{"compound": "Na2Zn(SeO3)2", "space_group": "R-3", "method": "r²SCAN", "frequency of the highest optical mode at q = 0 neglecting LO–TO splitting [cm⁻¹]": 801, "dominant Raman peak position (700–1400 cm⁻¹ window) [cm⁻¹]": 801, "Raman efficiency of the most intense line between 700 and 1400 cm⁻¹ [10⁻⁹ per cm and steradian]": 342.4, "combined scattering efficiency of all Raman peaks from 700 to 1400 cm⁻¹ (longitudinal optical phonons omitted) [10⁻⁹ per cm and steradian]": 342.4, "integrated intensity of the strongest Raman peak between 700 and 1400 cm⁻¹ relative to the whole spectrum [%]": 57}
{"compound": "calcium iron hydride", "space_group": "Fm-3m", "method": "r²SCAN", "frequency of the highest optical mode at q = 0 neglecting LO–TO splitting [cm⁻¹]": 1740, "wavenumber of the softest optical phonon [cm⁻¹]": 215, "in-phase vibration frequency of H and its periodic replicas [cm⁻¹]": 1183}
{"compound": "Li2CaSi2", "space_group": "I4/mmm", "method": "r²SCAN", "frequency of the highest optical mode at q = 0 neglecting LO–TO splitting [cm⁻¹]": 479, "wavenumber of the softest optical phonon [cm⁻¹]": 164, "RMS phonon frequency [cm⁻¹]": 269}
{"compound": "orthorhombic CaZrO3", "space_group": "Pnma", "method": "r²SCAN", "frequency of the highest optical mode at q = 0 neglecting LO–TO splitting [cm⁻¹]": 770, "Raman efficiency of the most intense line between 120 and 400 cm⁻¹ [10⁻⁹ per cm and steradian]": 34.3, "combined scattering efficiency of all Raman peaks from 120 to 400 cm⁻¹ (longitudinal optical phonons omitted) [10⁻⁹ per cm and steradian]": 146.9, "integrated intensity of the strongest Raman peak between 120 and 400 cm⁻¹ relative to the whole spectrum [%]": 12}
{"compound": "Li4RuRhSi3", "space_group": "Imm2", "method": "r²SCAN", "frequency of the highest optical mode at q = 0 neglecting LO–TO splitting [cm⁻¹]": 442, "wavenumber of the softest optical phonon [cm⁻¹]": 111, "RMS phonon frequency [cm⁻¹]": 306}
{"compound": "Cs2ThBr6", "space_group": "P-3m1", "method": "r2SCAN+rVV10", "frequency of the highest optical mode at q = 0 neglecting LO–TO splitting [cm⁻¹]": 192, "dominant Raman peak position (120–400 cm⁻¹ window) [cm⁻¹]": 192, "Raman efficiency of the most intense line between 120 and 400 cm⁻¹ [10⁻⁹ per cm and steradian]": 146.1, "combined scattering efficiency of all Raman peaks from 120 to 400 cm⁻¹ (longitudinal optical phonons omitted) [10⁻⁹ per cm and steradian]": 151.6, "integrated intensity of the strongest Raman peak between 120 and 400 cm⁻¹ relative to the whole spectrum [%]": 29}
{"compound": "Rb4(N3)3I", "space_group": "P4/mbm", "method": "r2SCAN+rVV10", "frequency of the highest optical mode at q = 0 neglecting LO–TO splitting [cm⁻¹]": 2111, "Raman efficiency of the most intense line between 120 and 400 cm⁻¹ [10⁻⁹ per cm and steradian]": 223.4, "combined scattering efficiency of all Raman peaks from 120 to 400 cm⁻¹ (longitudinal optical phonons omitted) [10⁻⁹ per cm and steradian]": 594.5, "integrated intensity of the strongest Raman peak between 120 and 400 cm⁻¹ relative to the whole spectrum [%]": 30}
{"compound": "marcasite ruthenium diphosphide", "method": "r2SCAN+rVV10", "frequency of the highest optical mode at q = 0 neglecting LO–TO splitting [cm⁻¹]": 511, "ν (strongest Raman line) [cm⁻¹]": 449, "Raman efficiency of the most intense line above 50 cm⁻¹ [10⁻⁹ per cm and steradian]": 9865.3, "Raman efficiency summed over all non-longitudinal modes above 50 cm⁻¹ [10⁻⁹ per cm and steradian]": 11901.4, "area fraction of the most intense Raman band among all bands above 50 cm⁻¹ (excluding longitudinal modes) [%]": 83}
{"compound": "ScOs2Si2", "space_group": "I4/mmm", "method": "r²SCAN", "frequency of the highest optical mode at q = 0 neglecting LO–TO splitting [cm⁻¹]": 495, "wavenumber of the softest optical phonon [cm⁻¹]": 131, "in-phase vibration frequency of Sc and its periodic replicas [cm⁻¹]": 139}
{"compound": "heterogenite-3R (cobalt oxyhydroxide)", "method": "r2SCAN+U", "frequency of the highest optical mode at q = 0 neglecting LO–TO splitting [cm⁻¹]": 1354}
{"compound": "lanthanum oxyfluoride", "space_group": "F-43m", "method": "r²SCAN", "frequency of the highest optical mode at q = 0 neglecting LO–TO splitting [cm⁻¹]": 358, "dominant Raman peak position (120–400 cm⁻¹ window) [cm⁻¹]": 231, "Raman efficiency of the most intense line between 120 and 400 cm⁻¹ [10⁻⁹ per cm and steradian]": 220.0, "combined scattering efficiency of all Raman peaks from 120 to 400 cm⁻¹ (longitudinal optical phonons omitted) [10⁻⁹ per cm and steradian]": 402.0, "integrated intensity of the strongest Raman peak between 120 and 400 cm⁻¹ relative to the whole spectrum [%]": 55}
{"compound": "Li2MgGeS4", "space_group": "P-42m", "method": "r²SCAN", "frequency of the highest optical mode at q = 0 neglecting LO–TO splitting [cm⁻¹]": 433, "dominant Raman peak position (120–400 cm⁻¹ window) [cm⁻¹]": 365, "Raman efficiency of the most intense line between 120 and 400 cm⁻¹ [10⁻⁹ per cm and steradian]": 261.9, "combined scattering efficiency of all Raman peaks from 120 to 400 cm⁻¹ (longitudinal optical phonons omitted) [10⁻⁹ per cm and steradian]": 428.4, "integrated intensity of the strongest Raman peak between 120 and 400 cm⁻¹ relative to the whole spectrum [%]": 58}
{"compound": "vanadium dioxyfluoride", "space_group": "P21/m", "method": "r2SCAN+rVV10", "frequency of the highest optical mode at q = 0 neglecting LO–TO splitting [cm⁻¹]": 1046, "dominant Raman peak position (120–400 cm⁻¹ window) [cm⁻¹]": 148, "Raman efficiency of the most intense line between 120 and 400 cm⁻¹ [10⁻⁹ per cm and steradian]": 838.1, "combined scattering efficiency of all Raman peaks from 120 to 400 cm⁻¹ (longitudinal optical phonons omitted) [10⁻⁹ per cm and steradian]": 2232.7, "integrated intensity of the strongest Raman peak between 120 and 400 cm⁻¹ relative to the whole spectrum [%]": 22}
{"compound": "mercury(II) chloride", "space_group": "Pnma", "method": "r2SCAN+rVV10", "frequency of the highest optical mode at q = 0 neglecting LO–TO splitting [cm⁻¹]": 373, "ν (strongest Raman line) [cm⁻¹]": 304, "Raman efficiency of the most intense line above 50 cm⁻¹ [10⁻⁹ per cm and steradian]": 1184.6, "Raman efficiency summed over all non-longitudinal modes above 50 cm⁻¹ [10⁻⁹ per cm and steradian]": 2296.5, "area fraction of the most intense Raman band among all bands above 50 cm⁻¹ (excluding longitudinal modes) [%]": 52}
{"compound": "Sr3GaN3", "space_group": "P63/m", "method": "r²SCAN", "frequency of the highest optical mode at q = 0 neglecting LO–TO splitting [cm⁻¹]": 593, "position of the strongest IR band [cm⁻¹]": 379, "IR intensity ratio I_max/ΣI [%]": 44, "integrated molar absorption coefficient of the strongest IR line [km/mol per formula unit]": 2532, "summed intensity of all IR-active modes per unit volume [km/mol per Å³]": 43.00}
{"compound": "molybdenum difluoride dioxide", "space_group": "Fmm2", "method": "r2SCAN+rVV10", "frequency of the highest optical mode at q = 0 neglecting LO–TO splitting [cm⁻¹]": 902, "dominant Raman peak position (120–400 cm⁻¹ window) [cm⁻¹]": 351, "Raman efficiency of the most intense line between 120 and 400 cm⁻¹ [10⁻⁹ per cm and steradian]": 138.3, "combined scattering efficiency of all Raman peaks from 120 to 400 cm⁻¹ (longitudinal optical phonons omitted) [10⁻⁹ per cm and steradian]": 446.2, "integrated intensity of the strongest Raman peak between 120 and 400 cm⁻¹ relative to the whole spectrum [%]": 10}
{"compound": "LaCo2B2", "space_group": "I4/mmm", "method": "r²SCAN", "frequency of the highest optical mode at q = 0 neglecting LO–TO splitting [cm⁻¹]": 608, "wavenumber of the softest optical phonon [cm⁻¹]": 121, "in-phase vibration frequency of La and its periodic replicas [cm⁻¹]": 98}
{"compound": "CsRhSeS", "space_group": "R3m", "method": "r2SCAN+rVV10", "frequency of the highest optical mode at q = 0 neglecting LO–TO splitting [cm⁻¹]": 308, "ν (strongest Raman line) [cm⁻¹]": 210, "Raman efficiency of the most intense line above 50 cm⁻¹ [10⁻⁹ per cm and steradian]": 3973.7, "Raman efficiency summed over all non-longitudinal modes above 50 cm⁻¹ [10⁻⁹ per cm and steradian]": 7258.0, "area fraction of the most intense Raman band among all bands above 50 cm⁻¹ (excluding longitudinal modes) [%]": 55}
{"compound": "Na2BaSnS4", "space_group": "I-42d", "method": "r²SCAN", "frequency of the highest optical mode at q = 0 neglecting LO–TO splitting [cm⁻¹]": 363, "position of the strongest IR band [cm⁻¹]": 343, "IR intensity ratio I_max/ΣI [%]": 33, "integrated molar absorption coefficient of the strongest IR line [km/mol per formula unit]": 788, "summed intensity of all IR-active modes per unit volume [km/mol per Å³]": 11.77}
{"compound": "LiTi2Al5", "space_group": "P4/mmm", "method": "r²SCAN", "frequency of the highest optical mode at q = 0 neglecting LO–TO splitting [cm⁻¹]": 461, "wavenumber of the softest optical phonon [cm⁻¹]": 202, "RMS phonon frequency [cm⁻¹]": 294}
{"compound": "Mg2TaN3", "space_group": "C2/c", "method": "r²SCAN", "frequency of the highest optical mode at q = 0 neglecting LO–TO splitting [cm⁻¹]": 763}
{"compound": "2H-strontium nickelate", "method": "r2SCAN+U", "frequency of the highest optical mode at q = 0 neglecting LO–TO splitting [cm⁻¹]": 679, "ν (strongest Raman line) [cm⁻¹]": 660, "Raman efficiency of the most intense line above 50 cm⁻¹ [10⁻⁹ per cm and steradian]": 2623.3, "Raman efficiency summed over all non-longitudinal modes above 50 cm⁻¹ [10⁻⁹ per cm and steradian]": 4000.4, "area fraction of the most intense Raman band among all bands above 50 cm⁻¹ (excluding longitudinal modes) [%]": 66}
{"compound": "Li2RuSi", "space_group": "P4/nmm", "method": "r²SCAN", "frequency of the highest optical mode at q = 0 neglecting LO–TO splitting [cm⁻¹]": 465, "wavenumber of the softest optical phonon [cm⁻¹]": 155, "RMS phonon frequency [cm⁻¹]": 320}
{"compound": "tetragonal YC2", "space_group": "I4/mmm", "method": "r²SCAN", "frequency of the highest optical mode at q = 0 neglecting LO–TO splitting [cm⁻¹]": 1675, "wavenumber of the softest optical phonon [cm⁻¹]": 328, "RMS phonon frequency [cm⁻¹]": 633}